formula, symmetry, case, theory, remark, ionization potential [eV]
MoW3S8, R3m, "sheet, 2 layers", PBE0@PBE, -, 5.9
NaTiAsCl (112̄0), #160, 7.0 Å thick, DFT-LDA, -, 3.4
ordered MoS₁.₅Te₀.₅, #8, "2D sheet, 1-layer-thick film", DFT-LDA, doubtful, 6.2
ordered Sc₀.₅Al₀.₅N (110), #123, 8.6 Å thick, DFT-LDA, -, 3.9